DFT results

BiSb3 in Pmm2, no. 25 by r²SCAN+rVV10 → width of the hyperbolic region 0.19 eV, interband ε2 averaged over 800–2500 nm 72
LaAu8Al4 in I4/mmm, no. 139 by r²SCAN → width of the hyperbolic region 0.00 eV, interband ε2 averaged over 800–2500 nm 48
Li3Pd2Sn in Fddd by r²SCAN → width of the hyperbolic region 0.00 eV, interband ε2 averaged over 800–2500 nm 27
NiBi2 in Pnma, no. 62 by r²SCAN+rVV10 → width of the hyperbolic region 0.00 eV, interband ε2 averaged over 800–2500 nm 50
Rh3PtGe2 in Pmc21 by r²SCAN → width of the hyperbolic region 0.00 eV, interband ε2 averaged over 800–2500 nm 43
Y2RuAl3 in R-3m, no. 166 by r²SCAN → width of the hyperbolic region 0.00 eV, interband ε2 averaged over 800–2500 nm 38
Hf4SnC2P in P-6m2 by r²SCAN → width of the hyperbolic region 0.00 eV, interband ε2 averaged over 800–2500 nm 27
La2Ge2Se in R-3m, no. 166 by r²SCAN+rVV10 → width of the hyperbolic region 0.00 eV, interband ε2 averaged over 800–2500 nm 28
Sc3Ag in Imma, no. 74 by r²SCAN → width of the hyperbolic region 0.00 eV, interband ε2 averaged over 800–2500 nm 34
ScNi7 in P-6m2 by r²SCAN → width of the hyperbolic region 0.00 eV, interband ε2 averaged over 800–2500 nm 54
La9Sb5O5 in P4/n, no. 85 by r²SCAN+rVV10 → width of the hyperbolic region 0.20 eV, interband ε2 averaged over 800–2500 nm 1.9
Ba4Mg3Al in P4/mmm, no. 123 by r²SCAN → width of the hyperbolic region 0.00 eV, interband ε2 averaged over 800–2500 nm 27
V4CAs2N in P-3m1, no. 164 by r²SCAN → width of the hyperbolic region 0.00 eV, interband ε2 averaged over 800–2500 nm 47
Sr2Pt4InSn3 in P-4m2 by r²SCAN → width of the hyperbolic region 0.00 eV, interband ε2 averaged over 800–2500 nm 36
BaMgPdAg in R3m by r²SCAN → width of the hyperbolic region 0.00 eV, interband ε2 averaged over 800–2500 nm 32
Sm2CoGa8 in P4/mmm, no. 123 by r²SCAN → width of the hyperbolic region 0.00 eV, interband ε2 averaged over 800–2500 nm 37
Y2P in R-3m, no. 166 by r²SCAN+rVV10 → width of the hyperbolic region 0.26 eV, interband ε2 averaged over 800–2500 nm 18
SrCa5Ag6 in P2/m by r²SCAN → width of the hyperbolic region 0.00 eV, interband ε2 averaged over 800–2500 nm 4.5
Sr2Cu5Ge3 in Ibam by r²SCAN → width of the hyperbolic region 0.00 eV, interband ε2 averaged over 800–2500 nm 42
Pa2Pt4BeSi3 in P-4m2 by r²SCAN → width of the hyperbolic region 0.00 eV, interband ε2 averaged over 800–2500 nm 31
TiTa2Pd in P4mm, no. 99 by r²SCAN → width of the hyperbolic region 0.00 eV, interband ε2 averaged over 800–2500 nm 48
Sc5Rh4Zn in P4/mmm by r²SCAN → width of the hyperbolic region 0.00 eV, interband ε2 averaged over 800–2500 nm 40
Y6Ag5In in Cmmm, no. 65 by r²SCAN → width of the hyperbolic region 0.00 eV, interband ε2 averaged over 800–2500 nm 30
ZrRhIr2 in P4/mmm, no. 123 by r²SCAN → width of the hyperbolic region 0.00 eV, interband ε2 averaged over 800–2500 nm 39
SrPt2GaSn in P21/m by r²SCAN → width of the hyperbolic region 0.00 eV, interband ε2 averaged over 800–2500 nm 38
LaCu3Ga2 in Cmmm by r²SCAN → width of the hyperbolic region 0.00 eV, interband ε2 averaged over 800–2500 nm 29
Pt5SnGe in P4/mmm, no. 123 by r²SCAN → width of the hyperbolic region 0.00 eV, interband ε2 averaged over 800–2500 nm 32
Ca2Pd3Ga4Ge in P-4m2, no. 115 by r²SCAN → width of the hyperbolic region 0.00 eV, interband ε2 averaged over 800–2500 nm 43
CuMnS2 in P-4m2, no. 115 by r²SCAN → width of the hyperbolic region 0.00 eV, interband ε2 averaged over 800–2500 nm 3.6
MgIrIn2 in Cmcm, no. 63 by r²SCAN → width of the hyperbolic region 0.00 eV, interband ε2 averaged over 800–2500 nm 33
SmFe2Ge2 in I4/mmm, no. 139 by r²SCAN → width of the hyperbolic region 0.00 eV, interband ε2 averaged over 800–2500 nm 26
Ti8PtAg3 in P4/mmm, no. 123 by r²SCAN → width of the hyperbolic region 0.00 eV, interband ε2 averaged over 800–2500 nm 34